Calculated properties

compound & symmetry & functional & remark & Debye temperature from elastic constants [K] & experiment \\
\hline
tetragonal Cd$_{2}$SeTe & P-4m2 & SevenNet-l3i5 (machine-learned potential) & - & 157.7 & - \\
wurtzite aluminium nitride & - & LDA & - & 929.9 & Debye temperature 988 K (300 K) \\
orthorhombic calcium selenate & Cmcm & PBEsol & - & 377.4 & - \\
orthorhombic indium(II) selenide & Pnnm & PET-OMAD-S (machine-learned potential) & - & 187.5 & InSe (hexagonal): Debye temperature 190 K \\
delta-WN & P-6m2 & r2SCAN & - & 514.9 & - \\
zinc-blende cadmium(II) telluride & - & MACE-MPA-0 (machine-learned potential) & - & 148.4 & Debye temperature 160 K (zincblende, calorimetric, low-temperature limit) \\
tetragonal Ga$_{5}$P$_{4}$As & I-4 & r2SCAN & - & 428.2 & - \\
L12-ordered Pd$_{3}$Co & - & BLYP & - & 285.0 & - \\
monoclinic CrPtO$_{2}$ & C2/m & SevenNet-l3i5 (machine-learned potential) & doubtful & 329.3 & - \\
CuAu-ordered Ga$_{2}$PAs & - & PBE+rVV10L & - & 370.4 & - \\
Co & Fm-3m & PBEsol & - & 531.1 & Debye temperature 410 K (cubic) \\
cubic SnMnRu$_{2}$ & Fm-3m & r2SCAN & not the ground state & 423.0 & - \\
trigonal BAlAs$_{2}$ & P3m1 & PBE & - & 462.3 & - \\
orthorhombic SnSi$_{3}$ & Cmcm & PET-OMat-S (machine-learned potential) & - & 405.2 & - \\
21R-carborundum & - & PBE & - & 1144 & SiC (3C, F-43m): Debye temperature 1200 K \\
trigonal lanthanum yttrium sulfide & P3m1 & PBEsol & - & 236.8 & - \\